Calculated properties

wurtzite aluminum nitride (P6_3mc), beryllium-vacancy pair (Be_Al–Vac_N), charge -1, spin 1/2, about Cs symmetry, nucleus: N with 4 Al at 1.86 to 1.94 Å, 4.78 Å from the atom with the most spin, mean of 2 alike / DD-PBE0 on HSE06 geometries (remark: the sign means little, as η is near 1) / ¹⁴N NQCC 0.20 MHz
bixbyite indium sesquioxide (Ia-3), magnesium-nitrogen pair (Mg_In–N_O), charge +2, spin 1, on the In site with 6 O at a mean 2.19 Å, about C1 symmetry, nucleus: N with 1 O at 1.26 Å, 1 Mg at 2.33 Å and 2 In at 2.51 to 2.55 Å, part of the defect and with the most spin / r²SCAN on HSE06 geometries / ¹⁴N NQCC 2.13 MHz / net unpaired spin inside the atomic Voronoi polyhedron 1.217 electrons
wurtzite GaN (P63mc), In on Ga's site next to Mn on Ga's site, charge +1, spin 3/2, about C1 symmetry, nucleus: N with 1 Mn at 1.88 Å and 3 Ga at 1.99 to 2.01 Å, 1.88 Å from the atom with the most spin / r²SCAN on HSE06 geometries / ¹⁴N NQCC 1.07 MHz / net unpaired spin inside the atomic Voronoi polyhedron -0.038 electrons
c-boron nitride, sulfur-vacancy pair (S_N–Vac_B), charge -1, spin 1/2, about C3v symmetry, nucleus: N with 4 B at 1.57 Å, 2.87 Å from the atom with the most spin, mean of 3 alike / r²SCAN on HSE06 geometries / ¹⁴N NQCC 0.21 MHz / net unpaired spin inside the atomic Voronoi polyhedron 0.018 electrons
β-Si3N4 (P63/m), B on Si's site next to Ti on Si's site, charge 0, spin 1/2, about Cs symmetry, nucleus: N with 1 B at 1.57 Å and 2 Si at 1.73 Å, 2.55 Å from the atom with the most spin, mean of 2 alike / r²SCAN on HSE06 geometries / ¹⁴N NQCC -2.37 MHz / net unpaired spin inside the atomic Voronoi polyhedron 0.042 electrons
sinoite (disilicon dinitride oxide), substitutional cobalt on the silicon site, charge -2, spin 3/2, about C1 symmetry, nucleus: N with 2 Si at 1.64 to 1.65 Å and 1 Co at 1.95 Å, 1.95 Å from the atom with the most spin / r²SCAN on HSE06 geometries / ¹⁴N NQCC 0.96 MHz / net unpaired spin inside the atomic Voronoi polyhedron 0.069 electrons
α-quartz silicon dioxide (P3_221), nitrogen-sodium pair (N_O–Na_i), charge -1, spin 1/2, about C1 symmetry, nucleus: N with 2 Si at 1.62 to 1.63 Å and 1 Na at 2.28 Å, part of the defect, 4.49 Å from the atom with the most spin / r²SCAN on HSE06 geometries (remark: this charge is never the stable one) / ¹⁴N NQCC 1.19 MHz / net unpaired spin inside the atomic Voronoi polyhedron 0.003 electrons
baddeleyite (zirconium oxide), aluminum-nitrogen pair (Al_Zr–N_O), charge +1, spin 1/2, on the O site with 3 Zr at a mean 2.09 Å, about C1 symmetry, nucleus: N with 1 O at 1.39 Å, 1 Al at 1.93 Å and 1 Zr at 2.24 Å, part of the defect and with the most spin / r²SCAN on HSE06 geometries (remark: this charge is never the stable one) / ¹⁴N NQCC -6.50 MHz / net unpaired spin inside the atomic Voronoi polyhedron 0.778 electrons
4H-SiC (P63mc), Mg on Si's site next to N on C's site, 4H polytype, charge 0, spin 1/2, on the hexagonal site of C and the quasi-cubic site of Si, about C1 symmetry, nucleus: N with 3 Si at 1.82 to 1.83 Å and 1 Mg at 2.07 Å, part of the defect, 3.48 Å from the atom with the most spin / r²SCAN on HSE06 geometries / ¹⁴N NQCC -2.20 MHz / net unpaired spin inside the atomic Voronoi polyhedron 0.007 electrons